The recoil ejection of H from the surface of AlN (101̄0) bearing one NH₂ on every topmost Al atom and one H on every topmost N atom (H knocked outward at 0° to the surface normal, no atom higher, 1 H-N bond to the substrate, 0.93 nm² supercell at 0 K) was studied in r2SCAN+rVV10 on r2SCAN geometries (remark: not checked against measurements), where its neutral H removal energy at frozen geometry equals 5.01 eV. Within r2SCAN+rVV10, the band of the C-H stretch of CH2 bonded to C and N (the higher in wavenumber of 2 such; one mode per cell) at the reacting site after the step O-H* + SiMe3(NEt2) → O-SiMe2(NEt2)* + CH4 on α-cristobalite SiO2(101) with 4.9 single silanols per nm² (1.6 nm² cell) (remark: such values missed their lab check in r2SCAN+rVV10; the product may have lower forms) is found to have a ν̃_harm of 3067 cm-1, a Morse-corrected vibrational frequency of 2933 cm-1 and a harmonic frequency with H replaced by D of 2269 cm-1. Within r2SCAN molecular dynamics, the recoil ejection of Cl from the surface of initially bare cubic TaN(100), then modified (N replaced by 3 Cl: 5.2 per nm²) (outermost Cl atom with 4 Cl-Ta bonds to the surface, recoil along the outward surface normal, 0.77 nm² cell, 0 K) (remark: not checked against measurements; the fragment may still share charge with the slab where its flight was stopped) is found to have a min. recoil energy required for ejection of 4.90 eV and a threshold recoil energy as a multiple of the removal energy without relaxation of 1.03. Within binary-encounter-Bethe (BEB) theory on G0W0 levels//ωB97X-D3(BJ), gaseous SnCl3Br (name: bromotrichlorotin) (remark: not checked against measurements) is found to have a total electron-impact ionization cross section at 100 eV of 16.3 Å², a total electron-impact ionization cross section at 200 eV of 12.3 Å², a total electron-impact ionization cross section at 500 eV of 6.94 Å² and a total electron-impact ionization cross section at 1000 eV of 4.13 Å². The (111) facet of boron phosphide (BP) in F4̄3m (slab thickness 18.3 Å, surface cell 1×1, ions relaxed, plane spacing d = 1.96 Å at the cut, as-cut terminations B and P, B side, B atom nearest the vacuum) was studied in r2SCAN (remark: may depend on the slab's thickness), where its outward relaxation relative to the bulk-terminated position equals -0.22 angstrom, its lateral displacement relative to the bulk-terminated position equals 0.00 angstrom, its net Bader charge equals 0.95 e, its minimum B-P distance equals 1.89 angstrom and its magnetic moment on the atom equals 0.31 Bohr magnetons. Within RPBE//r2SCAN+rVV10, the reaction CH3* → CH2* + H* (decomposition of an adsorbed fragment; the group's H moves to a surface Si atom that is bonded to its site) at the two atoms of one dimer (Si-CH3 and bare Si) on 3C-SiC(001) (2×1), H-covered apart from the site (surface supercell of 1.52 nm²) (remark: not checked against measurements) is found to have a reaction energy of 0.66 eV. Within r2SCAN+rVV10, the ligand transfer F* + TiCl4 → Cl* + TiFCl3, which hands Cl to a top Al atom (originally bonded to 2 O and 2 F) on fluorinated (0001)-oriented alpha-phase Al₂O₃, fluorine areal density 10.2×10¹⁴ cm⁻² (cell area 1.37 nm²) (remark: this method missed its lab check on barriers; a higher saddle may lie on the way; a lower path may exist; a more strongly bound state lies off this path; the starting site has a lower form) is found to have a max_(i<j) (E_j − E_i) along the reaction path, including desorption of 1.01 eV. Within LAK on r2SCAN geometries, a Ga atom (bonded to 4 O at 1.82 to 1.92 Å) in amorphous multicomponent oxide with In, Ga and Zn cations in a mole ratio of 1:3:6 (undefected host, quenched structure no. 7) (remark: such values missed their lab check; a learned potential made the glass) is found to have a quadrupole interaction constant C_Q of the ⁷¹Ga nucleus of 16.6 MHz. The Sc–H complex (Sc(Zr)–Hᵢ) in monoclinic zirconia in P2₁/c (charge -1, spin 1/2, about C1 symmetry, nucleus: Zr with 7 O at 2.04 to 2.29 Å, 3.39 Å from the atom with the most spin) was studied in PBEsol on HSE06 geometries (remark: hardly checked against measurements for such a metal; this charge is never the stable one; the orbital term is left out, and may be large; the isotropic part lacks core polarization), where its ⁹¹Zr anisotropic hyperfine coupling constant b (A∥ = a + 2b) equals -2.12 MHz. O₃ adsorption on GaN(0001) with F coverage of three quarters relative to the top Ga atoms (intact molecule, surface coverage 0.95 nm^-2) was studied in rev-vdW-DF2//r2SCAN+rVV10 (remark: not checked against measurements; the gap nearly closes, so it's sensitive to the cell and method; the slab has an unscreened polarization field; a bond of the surface opens), where its adsorption energy (negative if bound) equals -0.89 eV. Within r2SCAN+rVV10, a Cl atom (bonded to 2 Hf of the surface) of the adsorbed product of the step SiCl4 → SiCl3* + Cl* on bare monoclinic HfO2(-111) (coverage 0.76 per nm²) (remark: the product may have lower forms) is found to have a shortest Cl–Hf bond length to the surface of 2.55 angstrom, a distance from Cl to the farthest surface Hf atom bonded to it of 2.99 angstrom and a vertical position with respect to the top non-H surface atom prior to adsorption of 0.9 angstrom. Within r2SCAN+rVV10 on rescaled rev-vdW-DF2 geometries, Ru in place of one Al atom 2.1 Å below the Al/Ru-terminated RuAl(110) surface (remark: the same calculation in rev-vdW-DF2 missed its lab check on pure metals; the slab may have a lower magnetic state; magnetic, but relaxed without spin) is found to have a Ru_Al defect formation energy with chemical potentials from solid Ru and solid Al of 2.37 eV.